First-principles data

Hf3CN (R3m, #160) by GGA-PBEsol -> enthalpy of formation -1.2 eV/atom